Computed values

crystal, space group, case, method, remark, result
FeIr₄Zn, P4/mmm, "(110) face, 7.6 Å thick film", DFT (r2SCAN), not the ground state, D(E) averaged from about 0.2 eV below to about 0.2 eV above E_F 0.953 states/eV per atom; spin polarization ratio near the Fermi energy -3.08 %; highest spin magnetic moment among all atomic sites 3.359 μB
Ba₂Mg₂ScBi₄, C2/m, "(001) face, 14.4 Å thick film", r2SCAN+SOC, -, D(E) averaged from about 0.2 eV below to about 0.2 eV above E_F 0.200 states/eV per atom
MgPt₂Si₂, C2/m, "(010) face, 10.3 Å thick film", r2SCAN+SOC, -, D(E) averaged from about 0.2 eV below to about 0.2 eV above E_F 0.379 states/eV per atom
fluorite-type AuGa₂, -, "(111) face, 3.5 Å thick film", DFT (PBEsol), -, D(E) averaged from about 0.2 eV below to about 0.2 eV above E_F 0.376 states/eV per atom
Y3PtZn3Si2, P-62m, -, DFT (LDA), -, D(E) averaged from about 0.2 eV below to about 0.2 eV above E_F 0.430 states/eV per atom
LaRhPdGa2, P4/nmm, "(100) surface, 4.3 Å film", DFT (r2SCAN), -, D(E) averaged from about 0.2 eV below to about 0.2 eV above E_F 0.411 states/eV per atom
NiCu, C2/m, -, vdW-DF-cx, -, D(E) averaged from about 0.2 eV below to about 0.2 eV above E_F 1.157 states/eV per atom; Fermi velocity averaged over the Fermi surface 2.207 10⁵ m/s; spin polarization ratio near the Fermi energy -44.47 %; highest spin magnetic moment among all atomic sites 0.239 μB
IrRhCoCu, P3m1, "(11-20) surface, 7.9 Å film", DFT (r2SCAN), -, D(E) averaged from about 0.2 eV below to about 0.2 eV above E_F 0.775 states/eV per atom; spin polarization ratio near the Fermi energy -17.97 %; highest spin magnetic moment among all atomic sites 2.303 μB
CaHg, -, "(110)-oriented film, approximately 10 Å thick", DFT (LDA), -, D(E) averaged from about 0.2 eV below to about 0.2 eV above E_F 0.754 states/eV per atom
Np₂Rh₂In, P4/mbm, "(100) face, 3.7 Å thick film", DFT (PBEsol), -, D(E) averaged from about 0.2 eV below to about 0.2 eV above E_F 3.181 states/eV per atom; spin polarization ratio near the Fermi energy 79.49 %; highest spin magnetic moment among all atomic sites 3.391 μB
Rh₂AgGa₂, P4/mbm, -, DFT (PBEsol), -, D(E) averaged from about 0.2 eV below to about 0.2 eV above E_F 0.380 states/eV per atom; shear modulus (VRH average) 56.82 GPa; Young's modulus E in the Hill approximation 153.9 GPa; c11 232.9 GPa; c12 157.3 GPa; c13 129.2 GPa
Sc4Ni2GaGe4, C2/m, "(110) surface, 3.8 Å film", hybrid DFT (HSE06), -, D(E) averaged from about 0.2 eV below to about 0.2 eV above E_F 0.523 states/eV per atom
La2GaTe, R-3m, "(11-20) surface, 10.8 Å film", DFT (r2SCAN), -, D(E) averaged from about 0.2 eV below to about 0.2 eV above E_F 0.629 states/eV per atom
YCoSn, Pnma, "(100) face, 14.4 Å thick film", r2SCAN+rVV10, -, D(E) averaged from about 0.2 eV below to about 0.2 eV above E_F 0.642 states/eV per atom
RbMnSe₂, I4̄m2, "(100) face, 3.9 Å thick film", hybrid DFT (HSE06), -, D(E) averaged from about 0.2 eV below to about 0.2 eV above E_F 0.194 states/eV per atom; spin polarization ratio near the Fermi energy 100 %; highest spin magnetic moment among all atomic sites 4.012 μB
La2Ni3Si2, C2/m, "(110) surface, 10.4 Å film", r2SCAN+rVV10, -, D(E) averaged from about 0.2 eV below to about 0.2 eV above E_F 0.696 states/eV per atom
Ba2AuCu, R3m, "(11-20) surface, 9.1 Å film", hybrid DFT (HSE06), -, D(E) averaged from about 0.2 eV below to about 0.2 eV above E_F 0.477 states/eV per atom
rutile-type ruthenium(IV) oxide, -, "(110) face, 12.6 Å thick film", hybrid DFT (HSE06), -, D(E) averaged from about 0.2 eV below to about 0.2 eV above E_F 0.412 states/eV per atom
NbSn, Cmcm, "(001) face, 11.1 Å thick film", DFT (PBEsol), -, D(E) averaged from about 0.2 eV below to about 0.2 eV above E_F 0.550 states/eV per atom
BaSrIrGa, R3m, "(112̄0) face, 6.5 Å thick film", HSEsol+SOC, -, D(E) averaged from about 0.2 eV below to about 0.2 eV above E_F 0.632 states/eV per atom
SrMgAl₄, P6/mmm, "(101̄0) face, 12.0 Å thick film", HSEsol, doubtful, D(E) averaged from about 0.2 eV below to about 0.2 eV above E_F 0.311 states/eV per atom
NbPt₂, I4/mmm, "(110) face, 4.8 Å thick film", TASK, -, D(E) averaged from about 0.2 eV below to about 0.2 eV above E_F 0.662 states/eV per atom
NiAg2Cu4, I4mm, "(100) surface, 5.5 Å film", r2SCAN+rVV10, -, D(E) averaged from about 0.2 eV below to about 0.2 eV above E_F 0.497 states/eV per atom
HfTiSSe3, Pm, "sheet, 2 layers", N12, -, D(E) averaged from about 0.2 eV below to about 0.2 eV above E_F 0.150 states/eV per atom
YZrCo2, P4/mmm, -, DFT (LDA), -, D(E) averaged from about 0.2 eV below to about 0.2 eV above E_F 0.914 states/eV per atom; highest spin magnetic moment among all atomic sites 0.000 μB
K₂PdNiH₆, P3̄m1, "(112̄0) face, 11.2 Å thick film", GAM, -, D(E) averaged from about 0.2 eV below to about 0.2 eV above E_F 0.072 states/eV per atom
Rh4Ni, I4/m, "(101) surface, 9.4 Å film", r2SCAN+rVV10, -, D(E) averaged from about 0.2 eV below to about 0.2 eV above E_F 1.554 states/eV per atom
BaIn₄Ge₂, P4₂/mnm, "(001) face, 11.2 Å thick film", SOGGA, -, D(E) averaged from about 0.2 eV below to about 0.2 eV above E_F 0.488 states/eV per atom
CoGaGe, P4/nmm, "(100) face, 11.8 Å thick film", DFT (r2SCAN), -, D(E) averaged from about 0.2 eV below to about 0.2 eV above E_F 0.431 states/eV per atom; spin polarization ratio near the Fermi energy 10.83 %; highest spin magnetic moment among all atomic sites 0.615 μB
Mn₂FeB₂, P4/mbm, "(101) face, 5.1 Å thick film", PBEsol+SOC, -, D(E) averaged from about 0.2 eV below to about 0.2 eV above E_F 0.797 states/eV per atom; highest spin magnetic moment among all atomic sites 3.127 μB; magnitude of the largest atomic orbital magnetic moment 0.056 μB
Pd5AgSn3, P63/mcm, "(11-20) surface, 7.9 Å film", HSE12s, -, D(E) averaged from about 0.2 eV below to about 0.2 eV above E_F 0.344 states/eV per atom
InVO₄ (indium vanadate), -, "(001)-oriented film, thickness ~7 Å, S replacing the outermost O atoms", DFT (r2SCAN), -, D(E) averaged from about 0.2 eV below to about 0.2 eV above E_F 0.279 states/eV per atom; spin polarization ratio near the Fermi energy 70.49 %; highest spin magnetic moment among all atomic sites 1.195 μB